First-principles data

Calculations on Ga2GeBi (space group I-42d, tetragonal) with SevenNet-l3i5 (machine-learned potential) yield a lowest Γ-point phonon frequency excluding acoustic modes (imaginary reported as negative) of 46.11 1/cm.
With HISS, we obtain for substitutional Ge on the Al site (site 1 of 3) in InGa4Al3Se8 (space group P3m1, trigonal) (substitution level 1/12) a calculated electronic gap between occupied and empty levels of 0.000 eV.
With vdW-DF3-opt1, we obtain for BaBiS2F (space group P4/nmm, tetragonal) a CBM effective mass of 0.18 mₑ.
With DFT (LDA), we obtain for substitutional O on the C site in Si5C (space group P-6m2, hexagonal) (dopant: O, 16.7%) an electronic DOS in a window of about ±0.4 eV centered on the Fermi energy of 0.160 states/eV per atom.
With mBEEF, we obtain for the LiRuO3 (001) surface (space group P21/m, monoclinic) (slab thickness = 14.2 Å) (remark: doubtful: it includes the strain energy of another functional's geometry) a γ_surf of 0.7 J/m2.
With r2SCAN+SOC, we obtain for the IrB3 (11-20) surface (space group P63/mmc, hexagonal) (slab thickness = 7.3 Å) an electronic DOS in a window of about ±0.2 eV centered on the Fermi energy of 0.388 states/eV per atom.
Calculations on substitutional Sc on the Mg site in magnesium metasilicate post-perovskite (substitution level 1/6) with TASK yield a net spin magnetisation per cell of 0.999 μ_B and a maximum local spin moment of 0.815 μ_B.
Calculations on the Al2BAs3 (010) surface (space group Imm2, orthorhombic) (slab thickness = 5.7 Å) with HSE12 (remark: doubtful: it includes the strain energy of another functional's geometry) yield a γ_surf of 1.2 J/m2.
With WC, we obtain for ScAg3P2O8 (space group C2/m, monoclinic) (remark: doubtful: it includes the strain energy of another functional's geometry) an E_form of -1.8 eV per atom.
With r2SCAN+D3(BJ)-ATM, we obtain for the (001) face of CuTa2O6 (copper(II) tantalate) (space group P-1, triclinic) (slab thickness = 5.9 Å) (remark: not the ground state) an electron affinity χ of 3.6 eV.
With r2SCAN+SOC, we obtain for Ca5Pd2Ge (space group Fmmm, orthorhombic) an electronic DOS in a window of about ±0.4 eV centered on the Fermi energy of 0.499 states/eV per atom.
With r2SCAN+D3(BJ), we obtain for Zr4AuAg (space group P4/mmm, tetragonal) a volume of 21 Å3/atom.